Computed values

When As substituting for Si in CaPdAlSi2 (space group I-4m2) (1 in 18) is calculated with TM (remark: doubtful: it includes the strain energy of another functional's geometry), the substitutional energy is 0.17 eV.
We ran HSE06+BSE on Sb2H8IBr (space group P4mm) and found that its refractive index n at 589 nm with electron-hole interaction is 2.438.
When Cl substituting for Se (next to 4 Zn) in HgZn3SSe3 (space group P1) (1 in 12) is calculated with DFT (LDA), the calculated width of the largest electronic gap close to E$_{F}$ is 0.291 eV and the calculated gap between the highest occupied and lowest unoccupied levels is 0.000 eV.
We ran DFT (r2SCAN) on substitutional O on the F site ($\mathrm{O_{F}}$) in a sheet of titanium fluoride TiF (on 1 of 18 sublattice sites) (remark: doubtful) and found that its WF is 4.49 eV.
We ran hybrid DFT (HSE06) on the (001) surface plane of zirconium germanide ZrGe$_{3}$ (space group Cmcm, orthorhombic) (9.6 Å thick film) (remark: doubtful: it includes the strain energy of another functional's geometry) and found that its specific surface energy is 1.13 J/m^2.
We ran PBEsol+DMFT on substitutional Mn on the Ta site ($\mathrm{Mn_{Ta}}$) in Ta$_{2}$GaC MAX phase (space group P6$_{3}$/mmc, hexagonal) (on 1 of 16 sublattice sites) and found that its largest lasting magnetic moment of any d shell in the paramagnetic regime is 2.616 μB and its largest instantaneous d-shell magnetic moment is 3.076 μB.
We ran hybrid DFT (HSE06) on the Co-Pt-Ni compound CoPt$_{2}$Ni (space group Pmm2, orthorhombic) and found that its calculated electronic band gap is 0.00 eV.
When ScHfCo2 (space group P4/mmm) is calculated with DFT (r2SCAN), the lattice parameter a is 3.153 Å and the c lattice constant is 6.317 Å.
When the barium tin telluride BaSn$_{5}$Te$_{6}$ (space group C2/m, monoclinic) is calculated with SevenNet-0 (machine-learned potential), the enthalpy of formation is -0.56 eV/atom.
When the (101) surface of TaRu2 (space group I41/amd) (7.6 Å film) is calculated with r²SCAN+SOC, the DOS near E$_{F}$ (about ±0.2 eV) is 1.004 states/eV per atom.
We ran DFT (r2SCAN) on the Ru-Co-Ni compound RuCo$_{4}$Ni$_{3}$ (space group Pmm2, orthorhombic) (remark: doubtful) and found that its enthalpy of formation is 0.07 eV/atom.
We ran PET-OMAD-S (machine-learned potential) on V substituting for Ti (site 3 of 3) in TiWCN (space group P3) (1 in 9) and found that its substitutional energy is 0.71 eV.